Calculated properties

formula; space group; theory; result
Au4GeSn3Sr2; #115; r²SCAN; "Sr 4d PDOS at E_F (states/eV/Sr atom) 0.34; Au 5d PDOS at E_F (states/eV/Au atom) 0.10; Sn 5s PDOS at E_F (states/eV/Sn atom) 0.051; Sn 5p PDOS at E_F (states/eV/Sn atom) 0.50; Ge 4s PDOS at E_F (states/eV/Ge atom) 0.094; Ge 4p PDOS at E_F (states/eV/Ge atom) 0.39"
MnRh3S4; #215; r²SCAN; "Mn 3d PDOS at E_F (states/eV/Mn atom) 0.98; Rh 4d PDOS at E_F (states/eV/Rh atom) 0.87; S 3p PDOS at E_F (states/eV/S atom) 0.48"
BHf4Se5; #12; r²SCAN; "Hf 5d PDOS at E_F (states/eV/Hf atom) 0.45; B 2p PDOS at E_F (states/eV/B atom) 0.080; Se 4p PDOS at E_F (states/eV/Se atom) 0.11"
Ca5Pd4Zn; P4/mmm; r²SCAN; "Ca 3d PDOS at E_F (states/eV/Ca atom) 0.21; Pd 4d PDOS at E_F (states/eV/Pd atom) 0.081; Zn 3d PDOS at E_F (states/eV/Zn atom) 0.004"
Ba2MgPd3As4; P-4m2; r²SCAN; "Ba 5d PDOS at E_F (states/eV/Ba atom) 0.19; Pd 4d PDOS at E_F (states/eV/Pd atom) 0.33; As 4s PDOS at E_F (states/eV/As atom) 0.019; As 4p PDOS at E_F (states/eV/As atom) 0.42"
Sr6In5; Immm; r²SCAN; "Sr 4d PDOS at E_F (states/eV/Sr atom) 0.33; In 5s PDOS at E_F (states/eV/In atom) 0.023; In 5p PDOS at E_F (states/eV/In atom) 0.55"
Ba2Au6ZnAl; R-3m; r²SCAN; "Ba 5d PDOS at E_F (states/eV/Ba atom) 0.57; Au 5d PDOS at E_F (states/eV/Au atom) 0.061; Zn 3d PDOS at E_F (states/eV/Zn atom) 0.011; Al 3p PDOS at E_F (states/eV/Al atom) 0.38"
Mg3Ni2Y3; #12; r²SCAN; "Y 4d PDOS at E_F (states/eV/Y atom) 1.27; Ni 3d PDOS at E_F (states/eV/Ni atom) 0.38"
Ag2AsGeSe4; #1; r²SCAN; "Ag 4d PDOS at E_F (states/eV/Ag atom) 0.29; Ge 4s PDOS at E_F (states/eV/Ge atom) 0.24; Ge 4p PDOS at E_F (states/eV/Ge atom) 0.17; As 4s PDOS at E_F (states/eV/As atom) 0.073; As 4p PDOS at E_F (states/eV/As atom) 0.097; Se 4p PDOS at E_F (states/eV/Se atom) 0.67"
AlCa2GaIr2; #72; r²SCAN; "Ca 3d PDOS at E_F (states/eV/Ca atom) 0.27; Ir 5d PDOS at E_F (states/eV/Ir atom) 0.36; Ga 4s PDOS at E_F (states/eV/Ga atom) 0.058; Ga 4p PDOS at E_F (states/eV/Ga atom) 0.31; Al 3p PDOS at E_F (states/eV/Al atom) 0.24"
Co9PdV2; #123; r²SCAN; "V 3d PDOS at E_F (states/eV/V atom) 0.51; Co 3d PDOS at E_F (states/eV/Co atom) 0.94; Pd 4d PDOS at E_F (states/eV/Pd atom) 0.41"
Na3Mn3CrS8; R-3m; r²SCAN; "Mn 3d PDOS at E_F (states/eV/Mn atom) 0.49; Cr 3d PDOS at E_F (states/eV/Cr atom) 0.13; S 3p PDOS at E_F (states/eV/S atom) 0.33"
GeSb6Ti10; #162; r²SCAN; "Ti 3d PDOS at E_F (states/eV/Ti atom) 1.05; Ge 4s PDOS at E_F (states/eV/Ge atom) 0.010; Ge 4p PDOS at E_F (states/eV/Ge atom) 0.046; Sb 5s PDOS at E_F (states/eV/Sb atom) 0.006; Sb 5p PDOS at E_F (states/eV/Sb atom) 0.074"
AsAu2SbSr2; #187; r²SCAN+rVV10; "Sr 4d PDOS at E_F (states/eV/Sr atom) 0.029; Au 5d PDOS at E_F (states/eV/Au atom) 0.023; Sb 5s PDOS at E_F (states/eV/Sb atom) 0.010; Sb 5p PDOS at E_F (states/eV/Sb atom) 0.098; As 4s PDOS at E_F (states/eV/As atom) 0.012; As 4p PDOS at E_F (states/eV/As atom) 0.060"
AlIrZn2; #139; r²SCAN; "Ir 5d PDOS at E_F (states/eV/Ir atom) 0.33; Zn 3d PDOS at E_F (states/eV/Zn atom) 0.008; Al 3p PDOS at E_F (states/eV/Al atom) 0.25"
Co3Ni4Rh2; #12; r²SCAN; "Co 3d PDOS at E_F (states/eV/Co atom) 0.96; Ni 3d PDOS at E_F (states/eV/Ni atom) 0.68; Rh 4d PDOS at E_F (states/eV/Rh atom) 0.57"